With optB86b-vdW, we obtain for a (100) slab of CoPtNi2 (I4/mmm) (9.0 Å film) an average DOS within approximately ±0.2 eV of the Fermi level of 1.395 states/eV per atom, an electron spin polarization in an energy window around EF of -72.98 % and a maximum local spin moment of 1.923 μB.

Calculations on a (110) slab of VHfTaC3 (I4mm) (6.6 Å film) with r2SCAN yield an average DOS within approximately ±0.2 eV of the Fermi level of 0.350 states/eV per atom.

Calculations on the (010) surface of Sr2Pt2InSn3 (Cm) (6.6 Å film) with r2SCAN yield an average DOS within approximately ±0.2 eV of the Fermi level of 0.499 states/eV per atom.

Calculations on the (11-20) surface of Ti4C2GeSn (P-6m2) (6.2 Å film) with r2SCAN yield an average DOS within approximately ±0.2 eV of the Fermi level of 0.678 states/eV per atom.

With r2SCAN+D3(BJ)+SOC, we obtain for the (11-20) surface of HfTi3Bi2P2 (P3m1) (3.7 Å film) an average DOS within approximately ±0.2 eV of the Fermi level of 0.670 states/eV per atom.

Calculations on the (101) surface of Sc5Pd4Al (P4/mmm) (9.7 Å film) with PBEsol yield an average DOS within approximately ±0.2 eV of the Fermi level of 0.821 states/eV per atom.

Calculations on a (101) slab of Nb4Sn3 (I4/mmm) (3.5 Å film) with HISS yield an average DOS within approximately ±0.2 eV of the Fermi level of 0.722 states/eV per atom.

With HSE06, we obtain for the (111) surface of Ca2Rh6B (Fm-3m) (9.3 Å film) an average DOS within approximately ±0.2 eV of the Fermi level of 0.474 states/eV per atom.